tetragonal Ti2Ni (space group I4/mmm), +2.4% biaxial strain in (001), no Poisson relaxation
functional: HISS
density of states within about 0.2 eV of the Fermi level: 0.528 states/eV per atom
mean Fermi velocity: 5.059 10⁵ m/s
energy relative to the unstrained cell: 18.08 meV/atom
mean in-plane stress, positive in tension: 8.067 GPa

tetragonal ZrInSe (space group P4/nmm)
functional: HISS
density of states within about 0.2 eV of the Fermi level: 0.322 states/eV per atom

A15 V3Au, (110) biaxial strain, ε = +1.6%
functional: PBEsol
density of states within about 0.2 eV of the Fermi level: 1.747 states/eV per atom
energy relative to the unstrained cell: 6.119 meV/atom
mean in-plane stress, positive in tension: 4.551 GPa

rhombohedral CuAl4 (space group R-3m)
functional: HSE06
density of states within about 0.2 eV of the Fermi level: 0.310 states/eV per atom

orthorhombic La2Cu3Ge (space group Pmm2), in the La2Zn3Ge lattice
functional: HSE06
density of states within about 0.2 eV of the Fermi level: 0.508 states/eV per atom

tetragonal Nb8Ag (space group I4/mmm), (001) biaxial strain, ε = +1%
functional: PBEsol
density of states within about 0.2 eV of the Fermi level: 0.966 states/eV per atom
energy relative to the unstrained cell: 2.723 meV/atom
mean in-plane stress, positive in tension: 2.347 GPa

orthorhombic NbPt2 (space group Immm)
functional: PBEsol
density of states within about 0.2 eV of the Fermi level: 0.531 states/eV per atom
mean Fermi velocity: 6.276 10⁵ m/s

monoclinic Co2Fe3 (space group C2/m), (001) biaxial strain, ε = -2.4%
functional: LDA
density of states within about 0.2 eV of the Fermi level: 0.749 states/eV per atom
spin polarisation near the Fermi level: -59.95 %
largest spin moment on one atom: 2.651 μB

rhombohedral Lu2N (space group R-3m)
functional: HSEsol
density of states within about 0.2 eV of the Fermi level: 0.513 states/eV per atom
mean Fermi velocity: 4.385 10⁵ m/s
shear modulus (Hill average): 51.38 GPa
Young's modulus (Hill average): 132.1 GPa
elastic constant C11: 225.4 GPa
elastic constant C12: 68.01 GPa

tetragonal Rh2PtGa (space group P4/mmm), in the Rh2PtSn lattice
functional: r2SCAN
density of states within about 0.2 eV of the Fermi level: 0.850 states/eV per atom
mean Fermi velocity: 3.935 10⁵ m/s
Drude plasma energy (mean over directions): 5.321 eV
Drude plasma energy (in the basal plane): 5.095 eV
Drude plasma energy (along c): 5.748 eV
resistivity times mean free path, ρλ (mean over directions): 8.481 10⁻¹⁶ Ω m²

rhombohedral SnGe3 (space group R3m), (0001) biaxial strain, ε = +0.5%
functional: vdW-DF3-opt2
density of states within about 0.2 eV of the Fermi level: 0.080 states/eV per atom

LiMgLaPd2 (space group I-4m2), +0.8% uniaxial strain along [100]
functional: r2SCAN
density of states within about 0.2 eV of the Fermi level: 0.462 states/eV per atom
energy relative to the unstrained cell: 0.243 meV/atom
uniaxial stress, positive in tension: 0.507 GPa

LaZnAuAg (space group R3m)
functional: r2SCAN+SOC
density of states within about 0.2 eV of the Fermi level: 0.671 states/eV per atom
mean Fermi velocity: 4.670 10⁵ m/s

trigonal Cu2TiP2 (space group P-3m1), in the Cu2HfP2 lattice
functional: PBEsol
density of states within about 0.2 eV of the Fermi level: 0.231 states/eV per atom

In2Se (space group Cmcm), on the lattice of In2Te
functional: HSE06
density of states within about 0.2 eV of the Fermi level: 0.213 states/eV per atom

cubic W3Ag (space group Pm-3m)
functional: MS0
density of states within about 0.2 eV of the Fermi level: 0.536 states/eV per atom
mean Fermi velocity: 6.530 10⁵ m/s

VRh3 (space group Pm-3m), +1.2% uniaxial strain along [001]
functional: optB88-vdW
density of states within about 0.2 eV of the Fermi level: 0.648 states/eV per atom
mean Fermi velocity: 4.659 10⁵ m/s
energy relative to the unstrained cell: 1.801 meV/atom
uniaxial stress, positive in tension: 3.600 GPa

NiCu (space group Pm-3m)
functional: WC
density of states within about 0.2 eV of the Fermi level: 1.943 states/eV per atom
mean Fermi velocity: 1.710 10⁵ m/s
largest spin moment on one atom: 0.002 μB

TiZn2Ge (space group P4/mmm)
functional: r2SCAN+SOC
density of states within about 0.2 eV of the Fermi level: 0.298 states/eV per atom
mean Fermi velocity: 6.473 10⁵ m/s

trigonal Mg2Pd3Ga (space group P-3m1), in the Mg2Pd3Sn lattice
functional: OFR2
density of states within about 0.2 eV of the Fermi level: 0.414 states/eV per atom

rhombohedral Ti3Ru4Ir (space group R-3m)
functional: rev-vdW-DF2
density of states within about 0.2 eV of the Fermi level: 0.813 states/eV per atom

trigonal ZrPt2Se3Te3 (space group P3m1)
functional: r2SCAN+D3(BJ)
density of states within about 0.2 eV of the Fermi level: 0.199 states/eV per atom

monoclinic IrCuAl4 (space group C2/m)
functional: optB88-vdW
density of states within about 0.2 eV of the Fermi level: 0.270 states/eV per atom

monoclinic TaTiMo2Si4 (space group Pm)
functional: PBEsol
density of states within about 0.2 eV of the Fermi level: 0.505 states/eV per atom
shear modulus (Hill average): 109.4 GPa
Young's modulus (Hill average): 278.4 GPa
Poisson's ratio (Hill average): 0.272
longitudinal speed of sound in a polycrystal: 6.731 km/s
transverse speed of sound in a polycrystal: 3.764 km/s